Simulation summary

| Formula | Functional | Remark | (+/2+) defect level above the top of the valence band [eV] | (+/2+) defect level below the bottom of the conduction band [eV] | Position of the +2/+1 defect transition level relative to E_vac [eV] | (0/+) defect level above the top of the valence band [eV] | Donor ionization energy (0/+) [eV] | Position of the +1/0 defect transition level relative to E_vac [eV] |
|---|---|---|---|---|---|---|---|---|
| Sb_S in free-standing monolayer 1T-HfS2 | dielectric-dependent range-separated hybrid r²SCAN | such values missed their lab check | 1.05 | 2.00 | -6.44 | 1.57 | 1.48 | -5.92 |